Computed values

Compound  Symmetry  Case  Method  Remark  Result  experimental value
Ti2In  Cmcm  Ga substituting for In, 1 in 12  DFT (LDA)  doubtful: it includes the strain energy of another functional's geometry  substitution energy -0.5 eV  -
zirconium niobium carbide Zr3NbC4  No. 65  neutral H interstitial (H_i), relative to the pure elements, supercell of 32 atoms  DFT (LDA)  doubtful: it includes the strain energy of another functional's geometry  formation energy 0.6 eV  -
Rh6SrGeAs3  No. 187  Sn substitutional on As (Sn_As), site fraction 1/9  DFT (PBEsol)  -  substitution energy 0.5 eV  -
dimanganese boride  No. 70  (010)-oriented surface, 3.5 Å thick film  DFT (PBEsol)  doubtful  surface energy 3.7 J/m2  -
cesium tetraiodocadmate  No. 11  Al substitutional on Cd (Al_Cd), site fraction 1/4  hybrid DFT (HSE06)  -  lattice constant a 8.265 Å; lattice constant b 8.507 Å; lattice constant c 11.14 Å; mean distance from the doped site to its 4 nearest neighbours 2.759 Å; change in volume per atom -0.649 %  -
RbSbTe2  No. 160  (11-20)-oriented surface, 8.9 Å thick film  DFT (r2SCAN)  doubtful: it includes the strain energy of another functional's geometry  surface energy 0.2 J/m2  -
C40 niobium disilicide  No. 180  (0001)-oriented surface, 11.0 Å thick film  DFT (LDA)  -  work function 4.3 eV  NbSi2 (P6222): work function 4.18 eV (298 K)
TaW5Mo4 intermetallic  No. 123  (110)-oriented surface, 6.7 Å thick film  hybrid DFT (HSE06)  -  work function 4.9 eV  -